Simulation summary

1. VNbSe4 (Cmmm, No. 65), (001)-plane biaxial strain: +1%: GGA-PBEsol longest V bond length in the first coordination shell 2.508 Å, (001) out-of-plane strain -0.742 %
2. V3Mn3Sn2 (Pm, No. 6), under 5 GPa: GGA-PBEsol longest V bond length in the first coordination shell 3.084 Å, volume change -3.287 %
3. CrVO4-type PVO4, ε_[100] = -3.6%, uniaxial: GGA-PBE (remark: not the ground state) longest V bond length in the first coordination shell 2.095 Å, mean lateral strain ε_lat 1.516 %
4. Ta2VC3 (Immm): r²SCAN longest V bond length in the first coordination shell 2.194 Å
5. TaVF (Cm, No. 8), (001)-plane biaxial strain: +2%: DFT-LDA longest V bond length in the first coordination shell 2.190 Å, (001) out-of-plane strain -1.435 %
6. brannerite-type CdV2O6 (C2/m, No. 12), (010)-plane biaxial strain: +1%: GGA-PBEsol longest V bond length in the first coordination shell 1.849 Å, (010) out-of-plane strain -0.621 %
7. AgSeVO5 (Pbcm, No. 57), (100)-plane biaxial strain: -1.5%: GGA-PBEsol longest V bond length in the first coordination shell 1.974 Å, (100) out-of-plane strain 3.032 %
8. W2TiVO8 (Immm, No. 71), (001)-plane biaxial strain: +2.4%: GGA-PBE (remark: not the ground state) longest V bond length in the first coordination shell 2.090 Å, (001) out-of-plane strain -0.850 %